Crystal & Space group & System & Theory & γ$_{surf}$ [J/m²] \\
\hline
IrPO$_4$(1 1 2) & Cmcm & - & DFT (r2SCAN) & 1.5 \\
TiZr$_2$Si$_4$SbSe(0 0 1) & Amm2 & - & DFT (r2SCAN) & 0.2 \\
CrS2 & P-3m1 & (0001) surface & r²SCAN+rVV10 & 0.3 \\
Ga$_3$In$_2$Na$_5$O$_{10}$(1 0 $\bar{1}$) & C2/m & - & r²SCAN+rVV10 & 0.9 \\